Computed values

When the reaction SiCl(CH3)3* → Si(CH3)3* + Cl* on Ir(111) is calculated with rev-vdW-DF2 (remark: this method missed its lab check), the activation barrier from the adsorbed reactant is 0.80 eV and the energy of the transition state relative to the gas-phase reactant is 0.18 eV.

We ran transition-state theory on ωB97M-V//r2SCAN+rVV10 on the reaction MoO2Cl* + H2 → MoHO2* + HCl on amorphous TiO$_{2}$ with 4.1 OH per nm², carrying the product of O-H* + MoO$_{2}$Cl$_{2}$ → O-MoO$_{2}$Cl* + HCl (1.46 nm² cell, gas at 10 Pa) (remark: not checked against measurements; one patch of a glass that a learned potential made; the precursor's own reaction is doubtful) and found that its Arrhenius activation energy of the reaction from the adsorbed state (250 °C) is 1.38 eV, its log10 of the rate constant of the reaction from the adsorbed state in s⁻¹ (250 °C) is -4.1, its log10 of the reverse rate constant in s⁻¹ (250 °C) is 4.6, its Arrhenius activation energy of desorption of the gaseous product (250 °C) is 0.31 eV, its log10 of the rate constant of desorption of the gaseous product in s⁻¹ (250 °C) is 12.1 and its log10 of the reaction probability per collision (250 °C) is -16.4.

When (benzene)(1,3-cyclohexadiene)ruthenium adsorbed on TiN(111), with a full layer of O in the places of the next N, and H on one O in three (coverage 1.08 per nm², intact) is calculated with r2SCAN+rVV10 (remark: not checked against measurements; an idealized termination), the adsorption energy (negative if bound) is -0.96 eV.

We ran HSE06 on r2SCAN geometries on a Ga atom (bonded to 4 O; 3.71 Å from the defect) at interstitial H (charge -1; as H on metal; nearest metals In at 1.7 Å, Ga at 2.5 Å, Ga at 2.6 Å, Ga at 3.3 Å and Ga at 3.3 Å) in amorphous mixed oxide of indium, gallium and zinc in the atomic proportions 2:2:1 (remark: such values missed their lab check; a learned potential made the glass; the structure isn't a minimum in HSE06; usually not the lowest form at this charge) and found that its quadrupole coupling C_Q of ⁷¹Ga is -22.0 MHz.

When the recoil ejection of OH from the surface of 4H-SiC(0001), with one OH on each top Si atom (kick along the outward normal to the group OH as a whole, which has 1 O-Si bond to the surface and whose O lies 0.41 Å below the highest atom, 0.98 nm² cell at 0 K) is calculated with r2SCAN+rVV10 on r2SCAN geometries (remark: not checked against measurements), the frozen-atom removal energy (to take neutral OH far away with every atom frozen) is 5.91 eV.

When an O atom (neighbours In at 2.08 Å (which has 5 O), In at 2.11 Å (5 O), In at 2.11 Å (6 O)) in amorphous In-Ga-Zn oxide (In:Ga:Zn = 2:1:2) (defect-free, quenched sample 2) is calculated with LAK ΔSCF on r2SCAN geometries (remark: not checked against measurements; a learned potential made the glass), the core-level O 1s binding-energy shift (relative to its element's mean in the defect-free film) is -0.62 eV.

When an O atom (bonded to 2 In and 1 Zn; 3.03 Å from the defect) at an O vacancy holding two H (charge +2; as one H on metal and a hydroxyl; the missing O was bonded to 1 In and 2 Zn; nearest metals Zn at 1.9 Å, In at 2.2 Å, Zn at 2.4 Å, In at 3.1 Å and Zn at 3.6 Å) in amorphous mixed oxide of indium, gallium and zinc in the atomic proportions 2:1:3 is calculated with r²SCAN (remark: not checked against measurements; a learned potential made the glass; without the cell's charged background, about 0.2 eV higher per unit of positive charge; with the core hole its sign may differ), the initial-state O 1s binding-energy shift (relative to its element's mean in the defect-free film) is 0.49 eV and the initial-state O 1s binding-energy shift (relative to the same atom without the defect) is 0.32 eV.

We ran RPBE on Cl substituting for Al at the coincidence interface of NiAl(110) with bcc Ta(110) (one solute atom per 0.70 nm², matched at 2:3 surface cells, rotated by 0°, Ta strained by 0.1% and 0.1%) (remark: the same calculation in r2SCAN missed its lab check; an idealized interface, with no sites tried inside the Ta; the conductor would break within itself first) and found that its Rice-Wang change in the work of separation per solute atom (negative if embrittling) (solute on the Ta fracture surface) is -3.23 eV.

When SiHBr(a) → SiH(a) + Br(a) on the Si-terminated (111) face of TiSi$_{2}$, Strukturbericht C54 is calculated with harmonic transition-state theory on optB88-vdW//rev-vdW-DF2 (remark: the same calculation in rev-vdW-DF2 missed its lab check on barriers), the log10 of the forward rate constant in s⁻¹ (200 °C) is 7.7, the log10 of the forward rate constant in s⁻¹ (300 °C) is 8.6, the log10 of the forward rate constant in s⁻¹ (400 °C) is 9.3 and the log10 of the backward rate constant in s⁻¹ (300 °C, per site at unit coverages) is 9.7.

We ran rev-vdW-DF2//r2SCAN+rVV10 on the reaction Cl* + H* → HCl(g) (recombinative desorption) with one atom from each of two neighbouring top atoms that aren't dimerised (GeH-Cl and GeH-H) on otherwise H-covered Si(001)-2×1, with its top two layers of Ge (2.36 nm² cell) (remark: not checked against measurements) and found that its reaction energy (to the separated products) is 0.44 eV.

We ran transition-state theory on r2SCAN+rVV10 on a single Mo adatom on Cu(110) under 1.5% of biaxial tension (remark: not checked against measurements; the adatom is metastable, as it's lower once it enters or rearranges the surface) and found that its rate per path of hopping in the second easiest direction (25 °C) is 6.8e-10 s⁻¹, its rate per path of hopping in the second easiest direction (100 °C) is 1.5e-05 s⁻¹, its rate per path of hopping in the second easiest direction (250 °C) is 1.4 s⁻¹ and its rate per path of hopping in the second easiest direction (400 °C) is 790 s⁻¹.

We ran r2SCAN+rVV10 on the reaction Ti-O + H2O → Ti-OH + H-O of one molecule with one Ti-O bond in vitreous SrTiO$_{3}$ (at one 1.87 Å bond picked as typical, with the attacked Ti bonded to 4 O, and the leaving O to 2 Ti and 2 Sr at angles of 89°, 91° and 136° to the bond, before the molecule comes) (remark: a learned potential made the glass) and found that its Bader charge of the attacked Ti is 2.14 e and its Bader charge of the leaving O is -1.27 e.

When calcium on a boron site at a coherent twin boundary (CTB) on (111) in boron nitride (space group F$\bar{4}$3m) (a rotation twin, charge -1) is calculated with HSE06 on r2SCAN geometries (remark: not checked against measurements), the segregation energy (on the site nearest the fault plane, negative if bound, from the side of the polar fault on which the guest's energy is lower) is -0.142 eV and the segregation energy (on the lowest site near the fault, negative if bound, from the side of the polar fault on which the guest's energy is lower) is -0.784 eV.

We ran HSE06 at r2SCAN's lattice on a B–Ti defect pair (BSi–TiSi) in beta-silicon nitride (space group P6$_{3}$/m) (charge -1, Cs symmetry) and found that its mean distance from B to 3 N neighbours (for the defect's B) is 1.591 Å.

We ran GGA-PBEsol on a 6-atom Rh cluster on monolayer MoSe2 (lowest form found, unreacted with the surface) (remark: the same calculation in r2SCAN+rVV10 missed its lab check; rests on an intact structure that is metastable against reacting with the surface) and found that its energy to split into adsorbed clusters of 4 and 2 atoms is 2.38 eV and its energy to split into adsorbed clusters of 3 and 3 atoms is 2.87 eV.

When H substituting for N at an undissociated basal screw dislocation in gallium nitride (space group P6$_{3}$mc) (Burgers vector 1/3⟨11-20⟩, line along ⟨11-20⟩, core structure: shuffle set, in the middle of a six-membered ring, one defect per 12.7 Å of line) is calculated with HSE06 on r2SCAN geometries (remark: the same calculation in r2SCAN missed its lab check in Si), the binding energy to the dislocation (positive if they attract, charge +2) is 1.77 eV and the binding energy to the dislocation (positive if they attract, charge 0) is 2.78 eV.